Q: What does rev-vdW-DF2 give for the band of the antisymmetric deformation of CH3 bonded to Si (4 modes per cell) at the reacting site after the step O-H* + SiMe3(NEt2) → O-SiMe2(NEt2)* + CH4 on amorphous SiO2 with 4.1 OH/nm² (in-plane cell area of 1.5 nm²) (remark: such values missed their lab check in r2SCAN+rVV10; one small patch, and a learned potential made the glass; the product may have lower forms)?
A: The intensity-weighted ⟨ν̃_harm⟩ is 1401 cm^-1.

Task: estimate the DFT-r2SCAN result for one O atom captured by the Nb monovacancy in niobium nitride Nb4N3 (No. 139) (the lowest of the inequivalent Nb sites, O next to 5 Nb, host N displaced off the lattice sites, including the vacancy's formation, O taken from O2 gas, removed Nb referred to the pure element) (remark: not checked against measurements).
Answer: solution energy E_sol excluding zero-point energy -2.43 eV and heat of solution with zero-point correction -2.41 eV

Q: What does r2SCAN on HSE06 geometries give for Ti on Ga's site next to interstitial O in beta-Ga2O3 (C2/m) (charge 0, spin 1/2, on the Ga site with 6 O at a mean 2.00 Å, about C1 symmetry, nucleus: O with 1 Ti at 1.93 Å, 1 O at 1.97 Å and 1 Ga at 2.01 Å, part of the defect and with the most spin) (remark: this charge is never the stable one; in a test radical the isotropic part was over 25% off the all-electron value)?
A: The ¹⁷O isotropic hyperfine coupling constant is -70.4 MHz and the axial component of the ¹⁷O hyperfine tensor, (A∥ − A_iso)/2 is -97.5 MHz.

Q: What does DFT-HSE06 give for a C–Mg defect pair (C_i–Mg_Si) in 4H-SiC (most favourable atomic arrangement for each defect charge) (remark: not checked against measurements)?
A: The (-1/-2) thermodynamic transition level above the valence band edge is 2.47 eV, the pressure coefficient of ε(-1/-2) − EV is 3 meV/GPa and the pressure coefficient of the (-1/-2) transition level relative to the conduction band, as depth below the CBM is -1 meV/GPa.

Q: What does r2SCAN + harmonic transition-state theory give for diffusion of interstitial B in tungsten carbide WC (No. 187) (in-plane (001) diffusion, fastest direction, B kicking C out of its site) (remark: not checked against measurements; a lower path may have been missed)?
A: The log10 of the diffusion coefficient in m²/s at 100 °C is -67.1, the log10 of the diffusion coefficient in m²/s at 400 °C is -39.9, the log10 of the diffusion coefficient in m²/s at 800 °C is -27.2, the effective activation energy of diffusivity, −kB d(ln D)/d(1/T), at 400 °C is 4.53 eV and the log10 D0 (D0 in m²/s, T = 400 °C) is -6.0.

Q: What does r2SCAN molecular dynamics give for one impact of a neutral 35 eV Ar atom on pristine (100)-oriented Si0.5Ge0.5 surface with p(2×2)-ordered asymmetric dimers (θ = 0°, impact point 0.1 Å from the centre of the largest gap among the topmost atoms, trajectory 0.51 Å from Ge 2.9 Å beneath the top and 1.52 Å from Ge 4.3 Å beneath the top, T = 0 K) (remark: one trajectory, not a mean)?
A: The end-of-run kinetic energy of the non-escaping atoms at t = 478 fs is 5.63 eV, the change in potential energy ΔU at the end of the trajectory, t = 478 fs is 10.35 eV and the cumulative energy removed by heat-bath damping at the end of the run (t = 478 fs) is 10.91 eV.

Task: estimate the DFT-r2SCAN result for a sulfur divacancy (V_S–V_S) in cubic ZnS (net charge -2 e) (remark: such values missed their lab check, which had only other elements).
Answer: Zn 2p XPS binding energy shift from the pristine host (initial-state approximation, one atom 1.0 Å away from the defect center) -0.70 eV, mean initial-state Zn 2p binding energy shift of 2 atoms at 2.2 Å from the defect centre, relative to the pristine crystal -0.67 eV, mean initial-state Zn 2p binding energy shift of 2 atoms at 2.7 Å from the defect centre, relative to the pristine crystal -0.64 eV, S 2p binding energy shift from the defect-free crystal in the initial-state approximation, for one atom 3.0 Å from the defect centre (lower value of 2 site types at this distance) -0.74 eV, S 2p BE shift vs. defect-free bulk in the initial-state approximation (single atom 3.0 Å from the defect centre, higher-valued of 2 environments at this distance) -0.60 eV and S 2p XPS binding energy shift from the pristine host (initial-state approximation, one atom 3.2 Å away from the defect center) -1.01 eV

Q: What does DFT-PBEsol give for perovskite SrTiO3 with 1 Na for Sr and 1 Nb for Ti in 8 formula units (one quasi-random cell, stress-free, space group Cm, pseudocubic axes a ≤ b ≤ c) (remark: not checked against measurements; omits the quantum motion that keeps real SrTiO3 non-polar; includes local shifts around the defects)?
A: The average polar shift of Ti in the a direction is 0.071 Å, the mean Ti polar displacement along the b axis is 0.063 Å and the mean Ti polar displacement along the c axis is 0.063 Å.

Task: estimate the ωB97X-D3(BJ) result for the pre-reaction complex of the gas-phase protolysis Hf(CH3O)2Cl2 + CH3OH → Hf(CH3O)3Cl + HCl (multiplicity: singlet).
Answer: scissile Hf–Cl bond distance 2.42 Å, Hf-Cl Mayer bond order (bond broken by the reaction) 0.88, scissile H–O bond distance 0.97 Å, H-O Mayer bond order (bond broken by the reaction) 0.93, d(Hf–O) for the bond formed by the reaction 2.32 Å and Mayer bond order of the new Hf–O bond made by the reaction 0.31

Task: estimate the DD-r2SCAN result for Mg on C's site in C (Fd-3m) (net spin 3 μB at charge +1 and 2 μB at charge 0).
Answer: (+1/0) thermodynamic transition level above the valence band edge 1.45 eV and (+1/0) thermodynamic transition level below the conduction band edge 4.13 eV

Task: estimate the ωB97X-D3(BJ) result for the transition state of the gas-phase oxidative addition TaHCp2 + SiH4 → TaH2(SiH3)Cp2 (step 1 of the 2-step triplet mechanism).
Answer: scissile Si–H bond distance 1.55 Å, Si-H Mayer bond order (bond broken by the reaction) 0.68, d(Ta–Si) for the bond formed by the reaction 2.78 Å, Mayer bond order of the new Ta–Si bond made by the reaction 0.51, d(Ta–H) for the bond formed by the reaction 2.15 Å and Mayer bond order of the new Ta–H bond made by the reaction 0.20

Task: estimate the DFT-r2SCAN result for an O atom (bonded to 2 In and 1 Ga; to 3 In without the defect; 3.18 Å from the defect) at interstitial H (charge -1; as a hydroxyl; nearest metals In at 2.8 Å, In at 2.8 Å, In at 3.0 Å, In at 3.0 Å and In at 3.2 Å) in amorphous indium gallium oxide with an atomic In:Ga ratio of 2:1 (remark: not checked against measurements; a learned potential made the glass; metals trap two of the electrons, and in HSE06 such forms are almost never as stable as charge +1; includes a lasting rearrangement of the glass; without the cell's charged background, about 0.2 eV higher per unit of positive charge; with the core hole its sign may differ).
Answer: initial-state contribution to the O 1s binding energy shift from the average over O atoms in the defect-free film -0.12 eV and defect-induced initial-state shift in the O 1s binding energy of the same atom 0.00 eV

Task: estimate the RPBE on rescaled r2SCAN geometries result for a freestanding NW (wire axis ∥ [110], D = 0.59 nm) of tantalum nitride TaN (No. 225) (8 atoms per unit cell, composition Ta4N4).
Answer: largest local magnetic moment on any atom 0.29 Bohr magnetons, minimum atomic magnetic moment m_min (negative when opposite to the largest moment) -0.29 Bohr magnetons and net total of the atom-resolved magnetic moments (8-atom cell) 0.00 Bohr magnetons

Task: estimate the DFT-PBEsol result for a vacancy–Sn defect pair (V_Ca–Sn_Ca) in fluorite CaF2 (at the global minimum of its migration energy profile) (remark: a rival form or path lies close; not checked against measurements).
Answer: lowest eigenvalue of the elastic dipole tensor in charge state 0 (positive for lattice expansion) 0.4 eV, intermediate principal elastic dipole component, charge 0 (sign convention: positive = expansive) 2.1 eV and highest principal component of the elastic dipole tensor, P_max (charge state 0, positive for expansion of the host) 2.3 eV

Task: estimate the rev-vdW-DF2 result for dissociation of adsorbed Mo(PF3)6 into adsorbed Mo(PF3)5 and PF3 on the Si-terminated (112) surface of tetragonal MoSi2 carrying 3.6 I atoms per nm² (in-plane cell area 1.65 nm²) (remark: this method missed its lab check on clean surfaces' barriers; the surface itself rearranges; only an estimate, as no saddle converged).
Answer: activation energy (Ea) relative to the adsorbed reactant state 2.96 eV, transition-state energy relative to the gas-phase reactant 2.35 eV and coverage-induced shift of the transition-state energy from its clean-surface value, both relative to the gas phase 1.52 eV

Task: estimate the r2SCAN ΔSCF on r2SCAN+rVV10 geometries result for a Cl atom (in a molecule with no bond to the surface; bonded to Cl; accepting an H bond from N) of intact adsorbed Cl2 on β-Si3N4 (0001) facet functionalized with NH2 at 6.0/nm² and NH at 6.0/nm² (adsorbed at an areal density of 0.67/nm²) (remark: not checked against measurements).
Answer: Cl 2p3/2 core-level shift in the initial-state approximation (referenced to Cl bonded to Cl in gas-phase Cl2) -1.74 eV

Q: What does r2SCAN+rVV10//rev-vdW-DF2 give for the elementary step cyclo[CH(O)CHCHCHCH]* → cyclo[CCHCH(O)CHCH]* + H* on the Ir(100) surface (remark: the same calculation in rev-vdW-DF2 missed its lab check)?
A: The activation energy (Ea) relative to the adsorbed reactant state is 0.88 eV.

Task: estimate the RPBE//rev-vdW-DF2 result for HCOOH adsorbed on Rh(111) precovered with 1.3 hfac per nm² (1.57 nm² cell, hfac: hexafluoroacetylacetonate) (remark: the same calculation in rev-vdW-DF2 missed its lab check on clean surfaces).
Answer: adsorption energy E_ads (negative = bound) -0.04 eV

Q: What does DFT-r2SCAN give for an O vacancy with added 2 H near the interface of SiO2 on Si(001) (model 3) (5.6 Å into the amorphous SiO2 from interface 1) (remark: one site in one model; includes a wider rearrangement of the stack; not checked against measurements)?
A: The binding energy (positive if bound) relative to 2 separate atoms of interstitial H 5.4 Å into the amorphous SiO2 (Fermi level at the VBM of Si) is 2.91 eV, the binding energy (positive if bound) relative to 2 separate atoms of interstitial H 5.4 Å into the amorphous SiO2 (Fermi level at mid-gap of Si) is 3.67 eV and the binding energy (positive if bound) relative to 2 separate atoms of interstitial H 5.4 Å into the amorphous SiO2 (Fermi level at the CBM of Si) is 4.43 eV.

Q: What does r2SCAN+rVV10 give for a vacuum-separated Hf0.5Zr0.5O2 (011) slab containing 8 cation planes and constructed from the antipolar orthorhombic structure (space group Pbca) (3 H2O adsorbed on each side of the slab per 73 Å² cell, Hf and Zr on alternating planes, indexed to a 10.0 × 5.2 × 5.1 Å bulk cell) (remark: not checked against measurements)?
A: The surface stress along the 7.29 Å cell edge (tensile positive) is 2.08 N/m, the in-plane surface stress normal to the 7.29 Å lattice vector (positive = tensile) is -0.71 N/m and the magnitude of the surface shear stress along the 7.29 Å cell edge is 0.36 N/m.

Q: What does optB86b-vdW on r2SCAN geometries give for Y at the Al position in vanadium aluminum carbide V2AlC (No. 194) (remark: not checked against measurements)?
A: The solution energy of Y relative to bulk Y and bulk Al is 2.07 eV.

Task: estimate the rev-vdW-DF2 result for P* on Al/Ru-terminated RuAl(110) (P coverage 1.3 atoms/nm², lowest-energy site).
Answer: greatest distance moved by a host atom 0.09 Å and elastic strain energy stored in the host lattice 0.11 eV

Task: estimate the rev-vdW-DF2 result for the reaction MoO2Cl2* + Al* → MoO2Cl* + AlCl* on Mo(321) precovered with 5.4 Al per nm² (in-plane cell area 1.11 nm²) (remark: this method missed its lab check on clean surfaces' barriers).
Answer: coverage-induced shift of the transition-state energy from its clean-surface value, both relative to the gas phase 1.31 eV

Task: estimate the DFT-r2SCAN result for Ag at an interstitial site in cubic BN (at the global minimum of its migration energy profile) (remark: not checked against measurements).
Answer: algebraically smallest eigenvalue of Pij, the elastic dipole tensor, in the +1 charge state with EF at the valence-band edge (positive if the crystal expands) 45.3 eV, intermediate principal value of the elastic dipole tensor (positive = expansive) for charge state +1, Fermi level at the VBM 59.4 eV and largest principal value of the elastic dipole tensor in charge state +1 with the Fermi level at the VBM (positive for lattice expansion) 59.4 eV